Simulation summary

formula	system	method	remark	result	experiment
GaSb(110)/In interface	-	r2SCAN with HSE06 band edges	this method failed a lab check: a barrier's change between two contacts on one III–V crystal; this method failed a lab check: a barrier's change between two nitrides or other such compounds on Si or Ge	φBn 0.49 eV; φBp 0.04 eV	In on GaSb: Schottky barrier for electrons 0.6 eV (300 K, n-type, highest reported value)
amorphous HfSiO4–crystalline Nb3ZrC4 interface, with 7 interfacial O atoms per nm²	-	DFT (r2SCAN)	a learned potential made the glass	vacuum work function of the electrode cleaved from the insulator 5.017 eV	-
Cu(111)/BN(0001) (layered boron nitride structure) interface	-	r2SCAN+rVV10	-	film–substrate separation 3.39 Å	-
orthorhombic Si2N2O(010) with a hexagonal ZrB2(10-11) overlayer	-	r2SCAN+rVV10 with HSE06 band edges	this method failed a lab check: a barrier's change between two metals on one substrate	φBn 3.35 eV; φBp 3.30 eV	-
crystalline NbW on amorphous Al2O3	-	DFT (r2SCAN)	a learned potential made the glass; this method failed its lab check	effective work function 3.999 eV	-
trigonal Ge2Sb2Te5(0001) on top of stannite-type Ag2ZnSnS4(110)	-	r2SCAN+rVV10	-	W_sep 0.33 J/m²; minimum interfacial distance 2.73 Å; interfacial dipole energy -1.10 eV	-
tetragonal CuAlS2(110)/cubic CuCl(110) stack	-	r2SCAN+rVV10 with HSE06 band edges	this method missed its lab check	VBO (film relative to the substrate) -0.18 eV; CBO (film relative to the substrate) 0.59 eV	-
TaPd3 on β-Ga2O3(010)	-	DFT (r2SCAN)	-	interface energy per unit area 1.07 J/m²	-
hexagonal Zr(10-11) on top of orthorhombic BaCl2(101)	-	r2SCAN+rVV10	-	minimum interfacial distance 2.73 Å; interfacial dipole energy 1.02 eV	-
Pt2Si on Si(111), with segregated Sb	-	r2SCAN with HSE06 band edges	this method failed its lab check	φBn 0.48 eV; φBp 0.64 eV	-
hexagonal MoN(11-20) on top of palmierite-type Ba3P2O8(0001)	-	r2SCAN+rVV10	this method failed a lab check: work of separation	W_sep 1.29 J/m²	-
CsCl-type PrMg(100) on top of hexagonal Al5C3N(0001)	-	r2SCAN+rVV10	-	minimum interfacial distance 2.85 Å; interfacial dipole energy -0.19 eV	-
P63mc AlN(10-10) on Fm-3m TiC(100)	-	r2SCAN+rVV10	an idealized interface; this method failed its lab check	frozen-ion inverse interfacial capacitance -0.2 m²/F; added EOT (electronic response only) -0.1 Å	-
GaSb–Al0.9375Ga0.0625As0.3125Sb0.6875 heterointerface (substrate: GaSb(001))	-	HSE06 with spin–orbit coupling	-	CBO (second layer relative to the first layer) 0.275 eV; VBO (first layer relative to the second layer) 0.496 eV; calculated band gap of the first layer 0.589 eV; calculated band gap of the second layer 1.361 eV	-
tetragonal TaO2(100) on top of cubic MgAg(110)	-	r2SCAN+rVV10	-	W_sep 1.12 J/m²; minimum interfacial distance 1.92 Å; ΔΦ (film relative to the substrate) 0.49 eV	-
tetragonal GeO2(100)/tetragonal Si3Ge(210) [diamond structure (310)] stack	-	r2SCAN+rVV10 with HSE06 band edges	-	VBO (film relative to the substrate) -3.88 eV; CBO (film relative to the substrate) -0.95 eV	-
tetragonal SrAu2O4(100) with a monoclinic TaSe3(10-1) overlayer	-	r2SCAN+rVV10 with HSE06 band edges	this method failed a lab check: a barrier's change between two metals on one substrate	φBn 1.64 eV; φBp 1.49 eV	-
Pmmn CuTe(001) on P4mm PbTiO3(100)	-	r2SCAN+rVV10	-	minimum interfacial distance 3.22 Å; interfacial dipole energy -0.54 eV	-
As substituting for Si at the interface between GaP and the Si(001) substrate	1.69×10¹⁴/cm²	hybrid DFT (HSE06)	-	energy difference ΔE for Si-site substitution in bulk-like Si, measured from the main interface site 0.11 eV; site energy when replacing a host atom in the second silicon atomic layer, with the main interface site taken as zero 0.00 eV	-
Ti5Ge3 on AlN(0001)	-	r2SCAN with HSE06 band edges	this method failed its lab check	φBn 2.09 eV; φBp 3.52 eV	-
Cd2SeTe(110)/Ir2Si interface	-	DFT (r2SCAN)	-	interface energy per unit area 1.20 J/m²	-
tetragonal InGaP2(100) [zincblende (110)]/tetragonal ZnSnP2(110) stack	-	r2SCAN+rVV10	not checked against measurements	VBO (film relative to the substrate) -0.06 eV; CBO (film relative to the substrate) 0.03 eV	-
hexagonal BN(0001) on top of 1L ZrS2	-	r2SCAN+rVV10	this method missed its lab check	static dielectric constant κ of the film's parent bulk crystal perpendicular to the interface 3.34; high-frequency relative permittivity ε∞ of the film's bulk crystal along the interface normal 2.77	-
pyrite CuS2(100) on top of monoclinic Ba2ZnO3(001)	-	r2SCAN+rVV10	this method failed a lab check: work of separation	W_sep 0.73 J/m²	-